According to PET-OMAD-S (machine-learned potential), the (001) face of Hf2TiN3 in No. 139 (6.7 Å slab) has a surface energy γ of 1.18 J m⁻².
According to r²SCAN+D3(BJ)-ATM, the (11-20) face of Cu2GaAlO4 in No. 164 (4.4 Å slab) has a surface energy γ of 1.58 J m⁻².